DFT results

crystal & system & theory & remark & result \\
\hline
Ru(10-10) with one top-layer Ru atom replaced by Ge & - & rev-vdW-DF2 & this method missed its lab check on pure metals & E_f(Ge_Ru) with respect to solid Ge and Ru -1.78 eV; energy of segregation from the corresponding site 4.6 Å deep to this site (negative if favorable) -2.11 eV \\
thermal ALD of TiAl on Al-terminated γ-TiAl(110) using sequential pulses of TiI4, Al(CH3)3 and H2 & doses: 10 Pa for 2 s then 100 Pa for 10 s then 100 Pa for 10 s, with 5 s purges & a mean-field microkinetic model on rev-vdW-DF2 (worse than guessing on published processes) & this model missed its lab check; saturation is unsure, as dense layers rebuild the surface; no growth of TiAl, with solid TiC favoured; that may be false, as this functional puts deposition too far uphill & net growth per cycle (GPC) of Al at 200 °C 0.00 atoms/nm²; net growth per cycle (GPC) of Ti at 200 °C 0.00 atoms/nm² \\
H_i in a-In-Zn-O (In:Zn = 5:1) & q = -1, hydroxyl, r(O–Zn) = 1.89 Å, r(O–In) = 2.14 Å, r(H···O) = 1.76 Å for the next-nearest O & r2SCAN & a learned potential made the glass; this method's wavenumbers just missed their lab check & O-H stretching vibration wavenumber without anharmonic correction 3300 cm⁻¹; length of the O–H bond 0.985 Å; Bader atomic charge of H 0.62 e \\
bcc Mo(110) / 3 atomic planes of Ta-terminated rock-salt TaN(111) / fcc Cu(111) junction & layers named in order from the bottom, domain matching 10:9:12 in surface cells, strain within 3.8%, close-packed rows offset in azimuth by 0° then 29° relative to the preceding layer & RPBE & the same calculation in r2SCAN missed its lab check; an idealized interface & Dupré work of adhesion W_A between TaN and the Mo beneath it 5.21 J m⁻²; adhesion energy between the TaN and the upper Cu 3.20 J m⁻² \\